First-principles data

Q: What does a collision-limit estimate on PBE0-D3(BJ) with Lindemann falloff give for the gas-phase reaction Ru(C6H6)(chd) → Ru(chd) + C6H6 (chd: 1,3-cyclohexadiene) (remark: not checked against measurements)?
A: The log₁₀ k_ub (s⁻¹), upper bound at T = 300 °C and p(N2) = 100 Pa is -8.3.

Task: estimate the scalar-relativistic LDA result for an isolated pair of neutral La and Ta atoms (lowest electronic state found, relative to the separate atoms) (remark: not checked against measurements; lacks spin-orbit coupling, which matters here).
Answer: interaction energy ΔE_int at 1.8 Å 2.152 eV, interaction energy ΔE_int at 2 Å -2.806 eV and interaction energy ΔE_int at 2.2 Å -4.558 eV

Q: What does rev-vdW-DF2 give for CH3C(CH2)(O)C(CH)CH2* + O* -> CH3C(CH)(O)C(CH)CH2* + OH* on Ru (10-11) (remark: not checked against measurements)?
A: The reaction energy for separately adsorbed reactants and products is 0.60 eV.

Task: estimate the DD-RSH-CAM result for substitutional W on the Al site (W(Al)) in CuAu-ordered AlGaAs2 [P-4m2] (an ordered alloy).
Answer: d_NN(W–As) at q = +1 2.46 angstrom, magnitude of the W displacement from its lattice site for defect charge +1 0.02 angstrom, d_NN(W–As) at q = 0 2.44 angstrom, magnitude of the W displacement from its lattice site for defect charge 0 0.02 angstrom, d_NN(W–As) at q = -1 2.42 angstrom and magnitude of the W displacement from its lattice site for defect charge -1 0.03 angstrom

Q: What does PBEsol on HSE06 geometries give for a vacant In site (Va(In)) in indium gallium zinc oxide (InGaZnO4) [P2/m] (Ga and Zn ordered in rows, charge -2, spin 1/2, on the In site with 6 O at a mean 2.19 Å, about Cs symmetry, nucleus: Ga with 5 O at 1.87 to 2.17 Å, 4.8 Å from the atom with the most spin, mean of 2 alike)?
A: The ⁶⁹Ga quadrupole coupling constant is 7.32 MHz and the N↑ − N↓ in the atom's Voronoi cell is 0.000 electrons.

Task: estimate the r²SCAN with semicore states result for an O atom (bonded to 2 Ga and 1 Zn at 1.84 to 2.02 Å) in In-Ga-Zn oxide (amorphous, 1:1:4 metal atomic ratio) (defect-free, quenched sample 4) (remark: such values missed their lab check; a learned potential made the glass).
Answer: oxygen-17 quadrupolar coupling C_Q 3.72 MHz

Q: What does PBEsol (partly with r²SCAN force constants) + T-matrix and Boltzmann transport give for substitutional Br on the N site (Br(N)) in w-AlN (charge +2, no free-carrier scattering, 1e20 defects/cm³, averaged over directions) (remark: the same calculation in r2SCAN missed its lab check on dopants that give free carriers; the defect's scattering is probably a little low)?
A: The phonon thermal conductivity at 300 K with mean free paths limited to 20 nm by boundary scattering is 24.9 W m⁻¹ K⁻¹, the phonon thermal conductivity at 300 K with mean free paths limited to 100 nm by boundary scattering is 46.4 W m⁻¹ K⁻¹ and the phonon thermal conductivity at 300 K with mean free paths limited to 1000 nm by boundary scattering is 70.7 W m⁻¹ K⁻¹.

Q: What does optB88-vdW//rev-vdW-DF2 give for an adlayer of BH on Mo(111) (1.2 nm² cell)?
A: The average formation energy per adsorbed species at 0.8 per square nanometre, relative to BH3 and H2 in the gas phase is -1.62 eV, the average formation energy per adsorbed species at 5.8 per square nanometre, relative to BH3 and H2 in the gas phase is -2.08 eV, the average formation energy per adsorbed species at 8.3 per square nanometre, relative to BH3 and H2 in the gas phase is -2.04 eV, the average formation energy per adsorbed species at 11.6 per square nanometre, relative to BH3 and H2 in the gas phase is -1.98 eV, the average formation energy per adsorbed species at 14.1 per square nanometre, relative to BH3 and H2 in the gas phase is -1.81 eV and the average formation energy per adsorbed species at 17.5 per square nanometre, relative to BH3 and H2 in the gas phase is -1.70 eV.

Q: What does rev-vdW-DF2//r²SCAN+rVV10 give for trisilylamine adsorbed on hydroxylated α-Al2O3(0001), with 15.3 bridging OH per nm² (coverage 0.73 per nm², intact) (remark: not checked against measurements)?
A: The adsorption energy, negative when adsorption is favourable is -0.55 eV.

Q: What does ωB97M-V//ωB97X-D3(BJ) give for the gas-phase ion-pair formation e⁻ + n-C5H12 → CH3CH2CHCH2CH3⁺ + H⁻ + e⁻ (parent molecule: pentane) (remark: not checked against measurements)?
A: The thermodynamic threshold energy at 0 K is 10.40 eV.

Q: What does harmonic transition-state theory on r²SCAN+rVV10//rev-vdW-DF2 give for the elementary step cyclo[C(CCHO)CCHCHCH]* + O* -> cyclo[C(CCO)CCHCHCH]* + OH* on the Rh(211) surface (remark: the same calculation in rev-vdW-DF2 missed its lab check on barriers; the slab's lower magnetic state isn't used)?
A: The 200 °C forward rate constant per site at unit coverages, log10(k/s⁻¹) is -0.5, the 300 °C forward rate constant per site at unit coverages, log10(k/s⁻¹) is 1.9, the 400 °C forward rate constant per site at unit coverages, log10(k/s⁻¹) is 3.6 and the log10 of the backward rate constant in site⁻¹ s⁻¹ at 300 °C and unit coverages is -0.8.

Q: What does HSE06 give for a Sn-vacancy complex (Sn(Si)–Va(Si)) in diamond cubic Si (charge -1, spin 1/2, about C2h symmetry, nucleus: Si with 4 Si at 2.36 to 2.39 Å, 3.93 Å from the atom with the most spin, mean of 4 alike) (remark: sensitive to the k-mesh)?
A: The N↑ − N↓ in the atom's Voronoi cell is 0.012 electrons, the s contribution to the site's PAW-sphere spin magnetisation is 0.001 electrons and the atomic p spin population ρ_p (PAW sphere) is 0.005 electrons.

Task: estimate the optB88-vdW//rev-vdW-DF2 result for the reaction (MeCp)* → cyclo[C(CH2)CHCHCHCH]* + H* on Ir(211) (remark: the same calculation in rev-vdW-DF2 missed its lab check).
Answer: forward barrier E_a,fwd, referenced to the adsorbed reactant 0.60 eV

Q: What does ωB97M-V//ωB97X-D3(BJ) give for the gas-phase ion-pair formation e⁻ + BMe2(OSiH3) → BMe(OSiH3)⁺ + CH3⁻ + e⁻ (remark: not checked against measurements)?
A: The thermodynamic threshold energy at 0 K is 9.77 eV.

Q: What does HISS give for substitutional Ti on the Hf site (Ti(Hf)) in o-HfO2 [Pca21] (net spin 2 μB at charge +2 and 1 μB at charge +1) (remark: the same atoms are lower as another defect; such values missed their lab check)?
A: The full width at half maximum of the emission band at 0 K for electron capture at charge +2 is 0.55 eV.

Task: estimate the r2SCAN result for fcc Cu Σ11 (113)[1-10] symmetric tilt grain boundary containing Zn solute (substituting on the most compressed Cu site, one solute atom per 0.85 nm²) (remark: this method missed its lab check).
Answer: E_seg vs. substitutional solute in bulk Cu (E_seg < 0: segregation favored) 0.00 eV

Q: What does scalar-relativistic CCSD(T) give for an isolated system of one neutral lanthanum atom and one neutral bismuth atom (lowest electronic state found, head-on collision, by centre-of-mass energy) (remark: not checked against measurements; lacks spin-orbit coupling, which matters here)?
A: The closest-approach distance at 1 eV is 2.282 angstrom, the closest-approach distance at 3 eV is 2.181 angstrom, the closest-approach distance at 10 eV is 1.970 angstrom, the closest-approach distance at 30 eV is 1.700 angstrom and the closest-approach distance at 100 eV is 1.361 angstrom.

Q: What does B2GP-PLYP-D3(BJ)//ωB97X-D3(BJ) give for the gas-phase ion-pair formation e⁻ + SeH(NH2) → Se(NH2)⁺ + H⁻ + e⁻ (remark: not checked against measurements)?
A: The thermodynamic threshold energy at 0 K is 10.75 eV.

Q: What does r²SCAN ΔSCF on r²SCAN+rVV10 geometries give for an S atom (in C2H5S; bonded to C, and to Zn of the surface; accepting an H bond from O) of reacted EtSH (split into C2H5S (on Zn) and H (on O)) on hydroxylated wz-ZnO(0001) (5.6 μ-OH nm⁻²) (coverage 0.92 per nm²) (remark: its lab check passed, but had no case like this; the slab has an unscreened polarization field; the slab's own field lowers the top's lines by roughly 0.2 eV against the substrate's; other products may be lower)?
A: The S 2p3/2 BE (vs. E_vac of the adsorbate-free surface, one-point calibration to experiment) is 165.03 eV.

Task: estimate the r2SCAN result for Bi on W's site in amorphous W2N (mean over sites) (remark: not checked against measurements; a learned potential made the glass; some hops end in hardly any well; only 1 site gave a value; sites were chosen for an easy hop of the host's atom).
Answer: energy barrier for hopping into an adjacent W vacancy 2.26 eV and vacancy-mechanism activation energy referenced to W self-diffusion, ΔE_m − E_b with E_b positive for attraction -1.58 eV

Q: What does HSE06 on r²SCAN geometries give for InGaZnO4:Ta (R3m, 25% substitution on the In site, [Ta] = 3.1×10²¹ cm⁻³) (crystal with Ga and Zn in separate layers, periodic array of neutral dopants, at the undoped r2SCAN lattice, no spin-orbit coupling) (remark: not checked against measurements; one dopant per cell can't show mixed charge states)?
A: The free-electron-to-donor ratio n/N_D is 1.

Q: What does ωB97M-V//ωB97X-D3(BJ) give for the gas-phase dissociation Hf(O)H → HfO + H (remark: not checked against measurements)?
A: The 0 K bond dissociation energy is 2.16 eV.

Task: estimate the LAK on r²SCAN geometries result for an H atom (neighbours Zn at 1.78 Å (which has 4 O), Zn at 1.80 Å (4 O), In at 2.09 Å (4 O); nearest O at 2.27 and 2.37 Å) with the most spin in its sphere at interstitial H (charge 0; as H on metal; nearest metals Zn at 1.8 Å, Zn at 1.8 Å, In at 2.1 Å, Zn at 2.9 Å and In at 3.5 Å) in amorphous In-Ga-Zn oxide (In:Ga:Zn = 5:1:6) (remark: a learned potential made the glass; the structure isn't a minimum in HSE06; this form is never the stable one in HSE06).
Answer: atomic s spin population ρ_s in the PAW sphere 0.132 electrons

Task: estimate the r²SCAN+rVV10 result for the reaction Si2Cl6 → Si2Cl5* + Cl* on bare tungsten(110) (1.13 nm² cell).
Answer: Cl–Si separation at the saddle point for the bond that breaks 2.09 angstrom and lower bound on the imaginary frequency of the transition state 132 cm^-1

Q: What does PBEsol ΔSCF on r²SCAN+rVV10 geometries give for a surface O atom (bonded to H and Si, and to Hf of the adsorbate; donating an H bond to O; 0.1 Å above the adsorbate-free surface's top heavy atom; one of 2 alike) beside intact adsorbed HfCl4 on α-quartz SiO2(0001) with 9.7 geminal silanols per nm² (coverage 0.70 per nm²) (remark: its lab check passed, but had no case like this)?
A: The O 1s BE (vs. E_vac of the adsorbate-free surface, one-point calibration to experiment) is 538.86 eV and the binding energy offset of the oxygen 1s photoemission peak from the substrate's own peak is 0.88 eV.

Task: estimate the r²SCAN with semicore states result for a Zn atom (bonded to 4 O at 1.87 to 2.03 Å) in amorphous oxide of In and Zn in the atomic ratio 1:3 (defect-free, quenched sample 3) (remark: such values missed their lab check; a learned potential made the glass; the sign means little, as η is near 1).
Answer: ⁶⁷Zn NMR quadrupolar coupling parameter C_Q -25.0 MHz

Q: What does ωB97M-V//ωB97X-D3(BJ) give for the gas-phase dissociative electron attachment e⁻ + SeHPh → SeH⁻ + Ph (remark: not checked against measurements)?
A: The thermodynamic threshold energy at 0 K is 1.06 eV.

Q: What does PBEsol give for amorphous Ir80N20 (melt-quenched) (remark: some light atoms bonded to each other; a learned potential made the glass)?
A: The characteristic distance from N to its nearest N neighbour is 2.77 angstrom, the N-to-closest-Ir separation (typ.) is 1.94 angstrom and the characteristic distance from Ir to its nearest Ir neighbour is 2.58 angstrom.

Task: estimate the LAK on r²SCAN geometries result for InGaZnO4:Sn (R3m, 25% substitution on the Zn site, [Sn] = 3.1×10²¹ cm⁻³) (crystal with Ga and Zn in separate layers, periodic array of neutral dopants, at the undoped r2SCAN lattice, no spin-orbit coupling) (remark: not checked against measurements).
Answer: shift of the valence band maximum on doping, referenced to the host atomic cores -0.404 eV, spectral weight retained by the valence band edge 71 % and projection of the VBM state onto Sn 0.5 %

Q: What does transition-state theory on r²SCAN+rVV10 (no better than guessing on published processes) give for the initial uptake of bis(cyclopentadienyl)dihydridomolybdenum after the inhibitor aniline (100 Pa; a full layer wherever it stays) on TiN(100) (bare) versus OH-terminated a-SiO2 at 4.1 per nm² (precursor at 10 Pa) (remark: this method missed its lab check on sticking probabilities; first steps on ideal surfaces, not a film's selectivity; one patch of a glass that a learned potential made; the limits are for a further step that takes 1 s or no time; the slab has a lower form; this approach missed its lab check on selectivity; uptake on SiO2 may be too high; uptake on TiN(100) is rough)?
A: The lower bound on log10 of the TiN(100):SiO2 uptake-rate ratio at 150 °C is -52.4, the lower bound on log10 of the TiN(100):SiO2 uptake-rate ratio at 250 °C is -38.6, the upper estimate of the log10 relative uptake rate, TiN (100) versus SiO2, at 150 °C is -44.9 and the upper estimate of the log10 relative uptake rate, TiN (100) versus SiO2, at 250 °C is -36.4.

Q: What does ωB97X-D3(BJ) give for gaseous MgI(NH2)⁻ (doublet, anion of: amidoiodomagnesium)?
A: The Hirshfeld charge of the magnesium atom is -0.01 e, the Hirshfeld charge of the iodine atom is -0.53 e, the total Hirshfeld charge of the coordinated NH2 group is -0.46 e, the integrated spin density on the Mg atom (Hirshfeld partitioning) is 0.86, the integrated spin density on the I atom (Hirshfeld partitioning) is 0.08 and the Hirshfeld N_α − N_β for the amido ligand is 0.06.

Task: estimate the B2GP-PLYP-D3(BJ)//ωB97X-D3(BJ) result for the gas-phase ion-pair formation e⁻ + SiHEt → SiH⁻ + C2H5⁺ + e⁻ (remark: not checked against measurements).
Answer: thermodynamic threshold energy at 0 K 9.77 eV